{"compound": "PtCo₄Sc₅", "space_group": "P4/mmm, #123", "method": "r²SCAN", "states at the Fermi level [per eV per atom]": 0.35}
{"compound": "MgAg₂TeSe₄", "space_group": "Imma, #74", "method": "r²SCAN", "elastic constant (C11) [GPa]": 95.8, "elastic constant (C12) [GPa]": 56.3, "elastic constant (C13) [GPa]": 39.3, "elastic constant (C22) [GPa]": 95.0, "elastic constant (C23) [GPa]": 49.0, "elastic constant (C33) [GPa]": 106}
{"compound": "PuLa₂Sr₃Te₆", "space_group": "C2/m, #12", "method": "r2SCAN+rVV10", "states at Fermi level with spin-orbit coupling [per eV per atom]": 0.52}
{"compound": "MgAg8Ga4", "space_group": "C2/m", "method": "r²SCAN", "mean Bader basin volume (Mg) [Å³]": 6.0, "mean Bader basin volume (Ag) [Å³]": 18.6, "mean Bader basin volume (Ga) [Å³]": 16.6}
{"compound": "Ga₂CaSb₂O₇", "space_group": "R32, #155", "method": "r²SCAN", "mean Bader charge (Ca) [e]": 1.69, "mean Bader charge (Ga) [e]": 1.93, "mean Bader charge (Sb) [e]": 1.87, "mean Bader charge (O) [e]": -1.33}
{"compound": "TiCoCuS₄", "space_group": "Imma, #74", "method": "r²SCAN", "states at the Fermi level [per eV per atom]": 0.034}
{"compound": "GaPt₉Sc₂", "space_group": "P4/mmm, #123", "method": "r²SCAN", "unscreened plasma energy of free electrons [eV]": 4.07, "least unscreened plasma energy over polarisations [eV]": 3.72, "lowest plasmon [eV]": 21.09, "sunlight absorbed by an opaque piece [%]": 41, "daylight through a 10 nm film [%]": 12, "width of hyperbolic range [eV]": 0.00}
{"compound": "TaHfLaN₃", "space_group": "P2₁/m, #11", "method": "r²SCAN", "colour CIELAB (L*)": 65, "colour CIELAB (a*)": 1, "colour CIELAB (b*)": 0.00, "colour CIELAB (C*)": 1}
{"compound": "MnLaSrSbO₆", "space_group": "Pc, #7", "method": "r2SCAN+U", "elastic constant (C11) [GPa]": 236, "elastic constant (C12) [GPa]": 103, "elastic constant (C13) [GPa]": 111, "elastic constant (C22) [GPa]": 204, "elastic constant (C23) [GPa]": 99.2, "elastic constant (C33) [GPa]": 221}
{"compound": "PdRh₄Sc₅", "space_group": "P4/mmm, #123", "method": "r²SCAN", "formation energy [eV/atom]": -1.0}
{"compound": "La2Au3Ge5", "space_group": "Ibam", "method": "r²SCAN", "mean Bader basin volume (La) [Å³]": 22.8, "mean Bader basin volume (Au) [Å³]": 24.0, "mean Bader basin volume (Ge) [Å³]": 19.0}
{"compound": "PdNiS₂", "space_group": "P4̄m2, #115", "method": "HSE", "theoretical least direct gap [eV]": 1.44, "theoretical band gap with spin-orbit coupling [eV]": 1.33, "theoretical least direct gap with spin-orbit coupling [eV]": 1.40}
{"compound": "Al₂Pd₉Fe", "space_group": "P4/mmm, #123", "method": "r²SCAN", "net magnetic moment [μB/atom]": 0.0}
{"compound": "BiSr₂O₄", "space_group": "Pbam, #55", "method": "r²SCAN", "interband ε2 (0.5 eV)": 0.01, "interband ε2 (0.75 eV)": 0.00, "interband ε2 (1 eV)": 0.00, "interband ε2 (1.25 eV)": 0.00, "interband ε2 (1.5 eV)": 0.00, "interband ε2 (2 eV)": 0.01}
{"compound": "C22H18CuEr2N2O18", "space_group": "P-1", "method": "r2SCAN+rVV10", "mean spins with what they induce (Cu) [μB]": 1}
{"compound": "HgAsBr", "space_group": "P21/m", "method": "HSE", "theoretical band gap [eV]": 1.8}